Calculations on BaEu₃F₄Cl₄ in #99 with PBE+U yield a maximum local spin moment of 6.740 μ_B.

With PBE+U, we obtain for Na₂Tl₂Fe₂O₇ in #164 a maximum local spin moment of 3.220 μ_B.

With GGA-PBEsol, we obtain for FeTaO4 in F222 (-1.6% uniaxial strain along [100]) a maximum local spin moment of 3.678 μ_B, a strain energy of 2.719 meV per atom and a uniaxial stress (tension positive) of -4.293 GPa. When unstrained FeTaO4 (P42/mnm) is measured, the ordered moment is 2.96 μB (for Fe, 77 K).

Calculations on VSnS₄ in #156 (-2.25% biaxial strain in the (0001) plane, other dimensions held) with PBE+D3(BJ) yield a maximum local spin moment of 1.045 μ_B, a strain energy of 12.12 meV per atom and an average of the two in-plane principal stresses (tension taken as positive) of -4.346 GPa.

With r²SCAN, we obtain for VGaO₂F₂ in #15 a maximum local spin moment of 1.870 μ_B.

With GGA-PBE, we obtain for Sc₅Fe₂In₄ in #55 a maximum local spin moment of 1.520 μ_B.

With HSE, we obtain for a 2D sheet of NiI₂ a maximum local spin moment of 1.504 μ_B.

With r²SCAN, we obtain for Na2Co2Nb4O13 in C2/m a maximum local spin moment of 2.680 μ_B.

With GGA-PBEsol, we obtain for VO₂ in #62 a maximum local spin moment of 1.017 μ_B.

Calculations on ZrVCl₆ in #225 (on the lattice of ZrTaCl6) with GGA-PBEsol yield a maximum local spin moment of 2.424 μ_B.

Calculations on Mn₃Ru₄AgO₁₂ in #204 with r²SCAN yield a maximum local spin moment of 3.860 μ_B.

Calculations on NbVNi in Amm2 with GGA-PBE yield a maximum local spin moment of 0.000 μ_B.